Computed values

r2SCAN run on Pt2CuAl [#123], (001) slab, terminated by a half layer of Pt, with CuAl beneath finished: surface relaxation Δz of the outer Pt atoms (relative to the slab center, outward positive) = -0.20 Å
r2SCAN with HSE06 band edges run on CuAlTeS [#9], substitutional nickel impurity at the copper site finished: emission FWHM at room temperature for hole capture in charge state -1 = 0.25 eV
r2SCAN run on Ni3Rh3S8 [#166], dilute-limit Pd incorporation (remark: it replaces Ni; with a chemical potential of -0.58 eV for the replaced atom) finished: impurity solution energy relative to its pure element = -0.24 eV
r2SCAN run on pyrochlore Lu2Ti2O7 [#227], (110) slab, terminated by a half layer of LuTi, with 2 O beneath, from the bulk band edges finished: ionization potential = 6.34 eV
HSE06 run on BeO, indium–vacancy pair moving on the beryllium sublattice, wurtzite, charge state -1 (remark: this method missed its lab check) finished: migration energy within the (0 0 1) plane = 2.12 eV
r2SCAN+rVV10 run on MnAl2Te4 [#121], (103) slab, Te-terminated, with Al beneath, from the bulk band edges finished: ionization potential = 5.81 eV
r2SCAN with HSE06 band edges run on cubic La2O3 [Ia-3], O vacancy finished: (2+/1+) double donor level above the valence band = 2.97 eV, (2+/1+) double donor level below the conduction band = 1.96 eV, (1+/0) donor level above the valence band = 4.13 eV, (1+/0) donor level below the conduction band = 0.79 eV, (0/1−) acceptor level above the valence band = 4.42 eV, (0/1−) acceptor level below the conduction band = 0.51 eV
r2SCAN+U run on Y2VO5 [#15] finished: net spin moment = 0.12 μB per atom